First-principles data

We ran r2SCAN meta-GGA on an O atom (bonded to 1 In and 2 Ga; 3.83 Å from the defect) at an O vacancy (charge +2; the missing O was bonded to 1 In and 2 Ga; nearest metals Ga at 2.6 Å, In at 2.6 Å, Ga at 2.8 Å, Ga at 3.0 Å and Ga at 3.2 Å) in amorphous mixed oxide of indium, gallium and zinc in the atomic proportions 1:4:1 (remark: not checked against measurements; a learned potential made the glass; without the cell's charged background, about 0.2 eV higher per unit of positive charge; with the core hole its sign may differ) and found that its initial-state O 1s binding energy relative to the average for oxygen in the defect-free film is 0.29 eV and its O 1s binding energy shift in the initial-state approximation, relative to the same atom without the defect is -0.24 eV.
We ran r2SCAN meta-GGA on an O atom (bonded to 1 In and 3 Zn; to 1 In and 2 Zn without the defect; 3.21 Å from the defect) at two interstitial H from a split H2 (charge 0; as one H on metal and a hydroxyl; the metals nearest to either H are Zn at 1.6 Å, Zn at 1.7 Å, In at 2.6 Å, Zn at 2.6 Å and In at 2.6 Å) in non-crystalline In-Zn oxide of metal composition In:Zn = 2:1 (remark: not checked against measurements; a learned potential made the glass; with the core hole its sign may differ) and found that its initial-state O 1s binding energy relative to the average for oxygen in the defect-free film is 0.29 eV and its O 1s binding energy shift in the initial-state approximation, relative to the same atom without the defect is 0.23 eV.
When an O atom (bonded to 2 Ga and 1 Zn; 3.49 Å from the defect) at interstitial H (charge -1; as a hydroxyl; nearest metals Ga at 2.5 Å, Zn at 2.5 Å, Zn at 2.5 Å, Ga at 3.0 Å and Ga at 3.0 Å) in non-crystalline Ga-Zn oxide of metal composition Ga:Zn = 2:1 is calculated with r2SCAN meta-GGA (remark: not checked against measurements; a learned potential made the glass; metals trap two of the electrons; includes a lasting rearrangement of the glass; without the cell's charged background, about 0.2 eV higher per unit of positive charge; with the core hole its sign may differ), the initial-state O 1s binding energy relative to the average for oxygen in the defect-free film is -0.03 eV and the O 1s binding energy shift in the initial-state approximation, relative to the same atom without the defect is -0.26 eV.
We ran r2SCAN meta-GGA on an O atom (bonded to 4 Zn; 3.37 Å from the defect) at an O vacancy (charge 0; the missing O was bonded to 1 Ga and 3 Zn; nearest metals Zn at 1.5 Å, Zn at 1.6 Å, Zn at 1.9 Å, Ga at 1.9 Å and Zn at 3.7 Å) in non-crystalline Ga-Zn oxide of metal composition Ga:Zn = 1:1 (remark: not checked against measurements; a learned potential made the glass; with the core hole its sign may differ) and found that its initial-state O 1s binding energy relative to the average for oxygen in the defect-free film is 0.31 eV and its O 1s binding energy shift in the initial-state approximation, relative to the same atom without the defect is -0.13 eV.
We ran r2SCAN meta-GGA on an O atom (bonded to 2 In and 1 Ga; 3.18 Å from the defect) at an O vacancy (charge 0; the missing O was bonded to 1 In, 1 Ga and 1 Zn; nearest metals Zn at 2.1 Å, In at 2.3 Å, Ga at 2.5 Å, Ga at 2.6 Å and Zn at 3.2 Å) in amorphous In-Ga-Zn oxide (In:Ga:Zn = 3:2:1) (remark: not checked against measurements; a learned potential made the glass; with the core hole its sign may differ) and found that its initial-state O 1s binding energy relative to the average for oxygen in the defect-free film is -0.18 eV and its O 1s binding energy shift in the initial-state approximation, relative to the same atom without the defect is 0.06 eV.
When an O atom (bonded to 3 In and 1 Zn; 2.50 Å from the defect) at interstitial H (charge +1; as a hydroxyl; nearest metals In at 2.6 Å, In at 2.6 Å, In at 2.7 Å, In at 2.7 Å and In at 2.8 Å) in amorphous mixed oxide of indium, gallium and zinc in the atomic proportions 5:1:3 is calculated with r2SCAN meta-GGA (remark: not checked against measurements; a learned potential made the glass; without the cell's charged background, about 0.2 eV higher per unit of positive charge; with the core hole its sign may differ), the initial-state O 1s binding energy relative to the average for oxygen in the defect-free film is 0.31 eV and the O 1s binding energy shift in the initial-state approximation, relative to the same atom without the defect is 0.02 eV.
We ran r2SCAN meta-GGA on an O atom (bonded to 2 In and 2 Zn; 3.58 Å from the defect) at interstitial H (charge -1; as a hydroxyl; nearest metals Zn at 2.5 Å, Zn at 2.6 Å, Ga at 2.7 Å, In at 2.7 Å and In at 2.8 Å) in amorphous mixed oxide of indium, gallium and zinc in the atomic proportions 5:1:6 (remark: not checked against measurements; a learned potential made the glass; it may ionize in a larger cell; metals trap two of the electrons, and in HSE06 such forms are almost never as stable as charge +1; includes a lasting rearrangement of the glass; without the cell's charged background, about 0.2 eV higher per unit of positive charge; with the core hole its sign may differ) and found that its initial-state O 1s binding energy relative to the average for oxygen in the defect-free film is 0.30 eV and its O 1s binding energy shift in the initial-state approximation, relative to the same atom without the defect is -0.16 eV.
We ran r2SCAN meta-GGA on an O atom (bonded to 2 In and 1 Ga; 3.77 Å from the defect) at an O vacancy (charge 0; the missing O was bonded to 2 In and 2 Ga; nearest metals Ga at 1.6 Å, Ga at 1.7 Å, In at 2.6 Å, In at 2.8 Å and Ga at 3.4 Å) in non-crystalline In-Ga oxide of metal composition In:Ga = 2:1 (remark: not checked against measurements; a learned potential made the glass; includes a lasting rearrangement of the glass; with the core hole its sign may differ) and found that its initial-state O 1s binding energy relative to the average for oxygen in the defect-free film is 0.42 eV and its O 1s binding energy shift in the initial-state approximation, relative to the same atom without the defect is 0.05 eV.
We ran r2SCAN meta-GGA on an O atom (bonded to 1 Ga and 2 Zn; to 2 Ga and 1 Zn without the defect; 3.57 Å from the defect) at an O vacancy with one H 2.1 Å away (charge -1; as H on metal; the missing O was bonded to 2 Ga and 1 Zn; the metals nearest to the vacant site are Ga at 1.4 Å, Ga at 1.4 Å, Zn at 2.1 Å, In at 3.1 Å and Zn at 3.1 Å) in amorphous In-Ga-Zn oxide (In:Ga:Zn = 1:1:2) (remark: not checked against measurements; a learned potential made the glass; metals trap two of the electrons, and in HSE06 such forms are almost never as stable as charge +1; without the cell's charged background, about 0.2 eV higher per unit of positive charge; with the core hole its sign may differ) and found that its initial-state O 1s binding energy relative to the average for oxygen in the defect-free film is -0.55 eV and its O 1s binding energy shift in the initial-state approximation, relative to the same atom without the defect is -0.32 eV.
When an O atom (bonded to 3 In and 1 Zn; 3.01 Å from the defect) at interstitial H (charge -1; as H on metal; nearest metals In at 1.8 Å, In at 1.9 Å, Zn at 2.7 Å, Zn at 3.0 Å and In at 3.2 Å) in amorphous mixed oxide of indium, gallium and zinc in the atomic proportions 2:1:1 is calculated with r2SCAN meta-GGA (remark: not checked against measurements; a learned potential made the glass; usually not the lowest form at this charge; without the cell's charged background, about 0.2 eV higher per unit of positive charge; with the core hole its sign may differ), the initial-state O 1s binding energy relative to the average for oxygen in the defect-free film is -0.01 eV and the O 1s binding energy shift in the initial-state approximation, relative to the same atom without the defect is 0.12 eV.
We ran r2SCAN meta-GGA on an O atom (bonded to 2 Ga and 1 Zn; to 3 Ga and 1 Zn without the defect; 3.62 Å from the defect) at an O vacancy (charge +2; the missing O was bonded to 3 Ga; nearest metals Ga at 2.2 Å, Ga at 2.5 Å, Ga at 2.6 Å, Ga at 3.1 Å and Zn at 3.1 Å) in non-crystalline Ga-Zn oxide of metal composition Ga:Zn = 5:1 (remark: not checked against measurements; a learned potential made the glass; without the cell's charged background, about 0.2 eV higher per unit of positive charge; with the core hole its sign may differ) and found that its initial-state O 1s binding energy relative to the average for oxygen in the defect-free film is -0.22 eV and its O 1s binding energy shift in the initial-state approximation, relative to the same atom without the defect is -0.28 eV.
We ran r2SCAN meta-GGA on an O atom (bonded to 3 In; 2.80 Å from the defect) at interstitial H (charge -1; as a hydroxyl; nearest metals In at 2.6 Å, In at 2.7 Å, In at 2.9 Å, In at 3.2 Å and In at 3.2 Å) in amorphous In2O3 (remark: not checked against measurements; a learned potential made the glass; metals trap two of the electrons, and in HSE06 such forms are almost never as stable as charge +1; includes a lasting rearrangement of the glass; without the cell's charged background, about 0.2 eV higher per unit of positive charge; with the core hole its sign may differ) and found that its initial-state O 1s binding energy relative to the average for oxygen in the defect-free film is -0.04 eV and its O 1s binding energy shift in the initial-state approximation, relative to the same atom without the defect is 0.17 eV.
When an O atom (bonded to 3 Ga; 2.96 Å from the defect) at an O vacancy (charge +2; the missing O was bonded to 1 In and 2 Ga; nearest metals Ga at 2.2 Å, Ga at 2.4 Å, Ga at 2.8 Å, Ga at 2.8 Å and In at 2.9 Å) in amorphous In-Ga oxide (In:Ga = 1:5) is calculated with r2SCAN meta-GGA (remark: not checked against measurements; a learned potential made the glass; without the cell's charged background, about 0.2 eV higher per unit of positive charge; with the core hole its sign may differ), the initial-state O 1s binding energy relative to the average for oxygen in the defect-free film is 0.13 eV and the O 1s binding energy shift in the initial-state approximation, relative to the same atom without the defect is 0.34 eV.
We ran r2SCAN meta-GGA on an O atom (bonded to 1 In, 1 Ga and 1 Zn; 2.95 Å from the defect) at an O vacancy (charge 0; the missing O was bonded to 1 Ga and 3 Zn; nearest metals Zn at 1.5 Å, Ga at 1.6 Å, Zn at 2.0 Å, Zn at 2.7 Å and Zn at 3.5 Å) in amorphous mixed oxide of indium, gallium and zinc in the atomic proportions 1:3:6 (remark: not checked against measurements; a learned potential made the glass; with the core hole its sign may differ) and found that its initial-state O 1s binding energy relative to the average for oxygen in the defect-free film is -0.48 eV and its O 1s binding energy shift in the initial-state approximation, relative to the same atom without the defect is -0.16 eV.
We ran r2SCAN meta-GGA on an O atom (bonded to 3 Ga; 3.74 Å from the defect) at interstitial H (charge -1; as a hydroxyl; nearest metals Ga at 2.6 Å, Ga at 2.6 Å, Ga at 2.8 Å, Ga at 3.4 Å and Zn at 3.4 Å) in amorphous mixed oxide of indium, gallium and zinc in the atomic proportions 2:3:1 (remark: not checked against measurements; a learned potential made the glass; it may ionize in a larger cell; metals trap two of the electrons, and in HSE06 such forms are almost never as stable as charge +1; without the cell's charged background, about 0.2 eV higher per unit of positive charge; with the core hole its sign may differ) and found that its initial-state O 1s binding energy relative to the average for oxygen in the defect-free film is 0.35 eV and its O 1s binding energy shift in the initial-state approximation, relative to the same atom without the defect is -0.12 eV.
We ran r2SCAN meta-GGA on an O atom (bonded to 2 In and 1 Ga; 3.60 Å from the defect) at an O vacancy (charge +2; the missing O was bonded to 3 In and 1 Ga; nearest metals In at 2.1 Å, In at 2.2 Å, In at 2.6 Å, Ga at 2.6 Å and In at 3.6 Å) in non-crystalline In-Ga oxide of metal composition In:Ga = 3:1 (remark: not checked against measurements; a learned potential made the glass; without the cell's charged background, about 0.2 eV higher per unit of positive charge; with the core hole its sign may differ) and found that its initial-state O 1s binding energy relative to the average for oxygen in the defect-free film is 0.07 eV and its O 1s binding energy shift in the initial-state approximation, relative to the same atom without the defect is 0.29 eV.
We ran r2SCAN meta-GGA on an O atom (neighbours Ga at 1.81 Å (which has 4 O), Ga at 1.95 Å (5 O), In at 2.22 Å (6 O); 2.66 Å from the defect) at an O vacancy (charge 0; the missing O was bonded to 1 In and 3 Ga; nearest metals Ga at 1.6 Å, Ga at 1.7 Å, Ga at 2.3 Å, In at 2.7 Å and Ga at 3.2 Å) in non-crystalline In-Ga oxide of metal composition In:Ga = 1:2 (remark: not checked against measurements; a learned potential made the glass; with the core hole its sign may differ) and found that its initial-state O 1s binding energy relative to the average for oxygen in the defect-free film is 0.12 eV and its O 1s binding energy shift in the initial-state approximation, relative to the same atom without the defect is 0.31 eV.
When an O atom (bonded to 2 In, 1 Ga and 1 Zn; 2.57 Å from the defect) at an O vacancy holding one H (charge -1; as H on metal; the missing O was bonded to 1 In, 1 Ga and 1 Zn; nearest metals Ga at 1.6 Å, In at 1.9 Å, Zn at 1.9 Å, Ga at 3.2 Å and In at 3.5 Å) in amorphous InGaZnO₄ generated with a cooling rate of 3 K/ps is calculated with r2SCAN meta-GGA (remark: not checked against measurements; a learned potential made the glass; metals trap two of the electrons, and in HSE06 such forms are almost never as stable as charge +1; includes a lasting rearrangement of the glass; without the cell's charged background, about 0.2 eV higher per unit of positive charge; with the core hole its sign may differ), the initial-state O 1s binding energy relative to the average for oxygen in the defect-free film is -0.40 eV and the O 1s binding energy shift in the initial-state approximation, relative to the same atom without the defect is 0.12 eV.
We ran r2SCAN meta-GGA on an O atom (bonded to 4 Zn; 2.62 Å from the defect) at interstitial H (charge -1; as a hydroxyl; nearest metals Zn at 2.4 Å, Zn at 2.5 Å, Zn at 2.5 Å, Zn at 2.5 Å and In at 3.1 Å) in non-crystalline In-Zn oxide of metal composition In:Zn = 1:2 (remark: not checked against measurements; a learned potential made the glass; it may ionize in a larger cell; metals trap two of the electrons, and in HSE06 such forms are almost never as stable as charge +1; includes a lasting rearrangement of the glass; without the cell's charged background, about 0.2 eV higher per unit of positive charge; with the core hole its sign may differ) and found that its initial-state O 1s binding energy relative to the average for oxygen in the defect-free film is -0.30 eV and its O 1s binding energy shift in the initial-state approximation, relative to the same atom without the defect is 0.04 eV.
When an O atom (bonded to 1 In and 3 Zn; 3.92 Å from the defect) at interstitial H (charge +1; as a hydroxyl; nearest metals In at 2.7 Å, Zn at 2.7 Å, Zn at 2.8 Å, In at 2.8 Å and In at 2.9 Å) in amorphous mixed oxide of indium, gallium and zinc in the atomic proportions 4:1:1 is calculated with r2SCAN meta-GGA (remark: not checked against measurements; a learned potential made the glass; without the cell's charged background, about 0.2 eV higher per unit of positive charge; with the core hole its sign may differ), the initial-state O 1s binding energy relative to the average for oxygen in the defect-free film is 0.12 eV and the O 1s binding energy shift in the initial-state approximation, relative to the same atom without the defect is 0.23 eV.
We ran r2SCAN meta-GGA on an O atom (bonded to 2 In and 2 Zn; 3.07 Å from the defect) at interstitial H (charge +1; as a hydroxyl; nearest metals Ga at 2.2 Å, Zn at 2.4 Å, Zn at 2.6 Å, Ga at 2.9 Å and In at 2.9 Å) in amorphous mixed oxide of indium, gallium and zinc in the atomic proportions 2:1:3 (remark: not checked against measurements; a learned potential made the glass; without the cell's charged background, about 0.2 eV higher per unit of positive charge; with the core hole its sign may differ) and found that its initial-state O 1s binding energy relative to the average for oxygen in the defect-free film is 0.44 eV and its O 1s binding energy shift in the initial-state approximation, relative to the same atom without the defect is 0.06 eV.
When an O atom (bonded to 3 In and 1 Zn; 2.92 Å from the defect) at an O vacancy holding one H (charge +1; as H on metal; the missing O was bonded to 2 In and 2 Zn; nearest metals Zn at 1.9 Å, In at 2.1 Å, In at 2.2 Å, Zn at 2.3 Å and Zn at 3.0 Å) in amorphous In-Zn oxide (In:Zn = 1:1) is calculated with r2SCAN meta-GGA (remark: not checked against measurements; a learned potential made the glass; without the cell's charged background, about 0.2 eV higher per unit of positive charge; with the core hole its sign may differ), the initial-state O 1s binding energy relative to the average for oxygen in the defect-free film is -0.19 eV and the O 1s binding energy shift in the initial-state approximation, relative to the same atom without the defect is 0.15 eV.
We ran r2SCAN meta-GGA on an O atom (bonded to 1 Ga and 3 Zn; 3.65 Å from the defect) at interstitial H (charge -1; as H on metal; nearest metals Ga at 1.6 Å, In at 2.1 Å, Zn at 2.9 Å, Zn at 3.4 Å and Zn at 3.4 Å) in amorphous mixed oxide of indium, gallium and zinc in the atomic proportions 1:2:1 (remark: not checked against measurements; a learned potential made the glass; usually not the lowest form at this charge; includes a lasting rearrangement of the glass; without the cell's charged background, about 0.2 eV higher per unit of positive charge; with the core hole its sign may differ) and found that its initial-state O 1s binding energy relative to the average for oxygen in the defect-free film is -0.37 eV and its O 1s binding energy shift in the initial-state approximation, relative to the same atom without the defect is -0.34 eV.
When an O atom (bonded to 3 Ga; 2.32 Å from the defect) at an O vacancy holding two H (charge 0; as two H on metals; the missing O was bonded to 2 Ga and 1 Zn; nearest metals Zn at 1.7 Å, Ga at 2.3 Å, Ga at 2.3 Å, Zn at 3.4 Å and Ga at 3.4 Å) in amorphous Ga-Zn oxide (Ga:Zn = 1:2) is calculated with r2SCAN meta-GGA (remark: not checked against measurements; a learned potential made the glass; with the core hole its sign may differ), the initial-state O 1s binding energy relative to the average for oxygen in the defect-free film is 0.28 eV and the O 1s binding energy shift in the initial-state approximation, relative to the same atom without the defect is 0.12 eV.
We ran r2SCAN meta-GGA on an O atom (neighbours Zn at 1.96 Å (which has 4 O), Zn at 1.96 Å (4 O), Zn at 2.00 Å (4 O), Zn at 2.08 Å (5 O)) in amorphous In-Zn oxide (In:Zn = 1:5) (defect-free, quenched sample 5) (remark: not checked against measurements; a learned potential made the glass) and found that its initial-state O 1s binding energy relative to the average for oxygen in the defect-free film is -0.12 eV.